{"compound": "orthorhombic CsCuSe4", "space_group": "P2_12_12_1", "system": "V_Se⁰ defect (next to 1 Cu and 1 Se), 48-atom host supercell, chemical potentials taken from the elemental phases", "method": "MACE-MPA-0 (machine-learned potential)", "formation energy [eV]": 0.64}
{"compound": "orthorhombic SnSi3CGe3 (010) surface", "space_group": "Amm2", "system": "16.5 Å thick layer", "method": "HSE06 hybrid DFT", "calculated Eg [eV]": 0.00}
{"compound": "rhombohedral Au3Al2 (0001) surface", "space_group": "R-3m", "system": "10.3 Å thick layer", "method": "DFT-LDA", "remark": "doubtful: it includes the strain energy of another functional's geometry", "surface energy σ [J/m2]": 1.29}
{"compound": "trigonal Au3Ag5In4", "space_group": "P3m1", "system": "V_In⁰ defect (site 3 of 4), 48-atom host supercell", "method": "r2SCAN meta-GGA", "density of states within about 0.4 eV of the Fermi energy [states/eV per atom]": 0.288}
{"compound": "tetragonal YTi2Rh2", "space_group": "I4/mmm", "method": "PET-OMAD-S (machine-learned potential)", "elastic stiffness constant C44 [GPa]": 29.03, "ν (Hill average)": 0.393, "polycrystalline longitudinal sound velocity [km/s]": 4.859, "vt (polycrystal) [km/s]": 2.040, "θD from the mean sound velocity [K]": 259.8}
{"compound": "hexagonal HfZr2 (10-10) surface", "space_group": "P6/mmm", "system": "8.6 Å thick layer", "method": "rMS-RPBEl", "remark": "doubtful: it includes the strain energy of another functional's geometry", "surface energy σ [J/m2]": 2.00}
{"compound": "delafossite CuAlO2", "space_group": "R-3m", "system": "Zr substituting for Cu, 1 in 16", "method": "r2SCAN meta-GGA", "remark": "doubtful", "max. atomic spin moment ms [μ_B]": 0.635}
{"compound": "tetragonal Ti2Pt2GaSb (110) surface", "space_group": "I-42d", "system": "10.7 Å thick layer", "method": "WC", "vacuum work function [eV]": 3.89}
{"compound": "tetragonal PdAsO4 (110) surface", "space_group": "I4_1md", "system": "9.2 Å thick layer", "method": "HSE06 hybrid DFT", "remark": "doubtful", "conduction band minimum below the vacuum level [eV]": 7.75}
{"compound": "Sc2GeTe4", "space_group": "P-1", "method": "DFT (PBEsol)", "remark": "doubtful: it relaxed to a cell whose proportions differ from the given one's by over 8%", "calculated Eg [eV]": 0.17}
{"compound": "orthorhombic cadmium selenide", "space_group": "Pmmn", "system": "P_Se defect (site 1 of 2), 1-in-12 replacement", "method": "SevenNet-0 (machine-learned potential)", "substitution energy [eV]": 1.11}
{"compound": "monoclinic InAt3", "space_group": "C2/m", "system": "sheet, 1-layer", "method": "r2SCAN+D3(BJ)", "ionization potential [eV]": 6.04}
{"compound": "hexagonal Ta2MoCrN4", "space_group": "P-6m2", "method": "PBEsol+DMFT", "largest screened d-shell local moment in the paramagnetic phase [μ_B]": 0.729, "highest instantaneous on-site magnetic moment of the d electrons [μ_B]": 2.047}
{"compound": "orthorhombic NiZn2O4", "space_group": "Imma", "system": "V_O⁰ defect (next to 2 Ni and 2 Zn), 28-atom host supercell, chemical potentials taken from the elemental phases", "method": "r2SCAN meta-GGA", "formation energy [eV]": 1.62}
{"compound": "monoclinic lanthanum lutetium oxide", "space_group": "C2/m", "method": "MACE-MPA-0 (machine-learned potential)", "bulk modulus B [GPa]": 119}
{"compound": "tetragonal Ru2NiB2", "space_group": "P4/mbm", "system": "Co_Ru defect, 1-in-16 replacement", "method": "HSE06 hybrid DFT", "remark": "doubtful: it includes the strain energy of another functional's geometry", "substitution energy [eV]": 1.01}
{"compound": "K4HClBr2", "space_group": "P2/m", "system": "O substituting for Cl, 1 in 4", "method": "DFT (PBEsol)", "remark": "doubtful: differences from other cells or methods may come from unequal k-meshes, smearings or other settings", "max. atomic spin moment ms [μ_B]": 0.792}
{"compound": "monoclinic calcium nitride (100) surface", "space_group": "C2/m", "system": "12.1 Å thick layer", "method": "r2SCAN meta-GGA", "conduction band minimum below the vacuum level [eV]": 1.87}
{"compound": "Ti2AlN", "space_group": "P63/mmc", "system": "Pt substituting for Al, 5.56% Pt", "method": "r2SCAN meta-GGA", "a-axis lattice constant [Å]": 2.977, "c lattice constant [Å]": 13.62, "average bond length at the dopant site (12 nearest neighbors) [Å]": 2.867, "volume change per atom [%]": 0.043}
{"compound": "tetragonal Li2AgPSe4", "space_group": "I-42m", "method": "DFT (PBEsol)", "elastic stiffness constant C33 [GPa]": 38.26, "elastic stiffness constant C44 [GPa]": 8.64, "highest Γ-point phonon frequency of the simulation cell [1/cm]": 418.0, "median optical transition energy [eV]": 4.335, "mixing enthalpy with respect to I-42m Li3PSe4 and I-42m Ag3PSe4 [meV atom⁻¹]": -5.679, "ν (Hill average)": 0.380}
{"compound": "SrIrSi", "space_group": "P213", "method": "r2SCAN meta-GGA", "cell volume per atom [Å³ per atom]": 22.7}
{"compound": "orthorhombic Ir6Zn5Ge", "space_group": "Cmmm", "system": "V_Zn⁰ defect (site 3 of 3), 36-atom host supercell", "method": "DFT (PBEsol)", "density of states within about 0.4 eV of the Fermi energy [states/eV per atom]": 0.662}
{"compound": "tetragonal La2MnAuN", "space_group": "P4/mmm", "method": "SevenNet-0 (machine-learned potential)", "heat of formation [eV atom⁻¹]": -0.71}
{"compound": "monoclinic InGa5AsSb5", "space_group": "P2", "system": "As_Sb⁰ defect (site 2 of 3), 24-atom host supercell", "method": "r2SCAN meta-GGA", "mean outward relaxation of the nearest neighbours around the defect [Å]": -0.122, "max. displacement of host atoms [Å]": 0.128}